At the LDA level, CuIn2Al3O8 [Cm] ((001) in-plane biaxial strain of -0.8%) shows a calculated band gap of 0.00 eV.
At the PBEsol level, NbSnTe4 [P3m1] (constrained to the VSnTe4 lattice) shows a calculated band gap of 0.00 eV.
At the HSE06@PBE level, a 2D slab of GaAsP2 (+1.5% uniaxial strain along the shortest lattice vector, other dimensions fixed) shows a calculated band gap of 1.13 eV.
At the r2SCAN level, GaAl2P2As [Cm] (+2% biaxial strain in the (001) plane) shows a calculated band gap of 1.73 eV.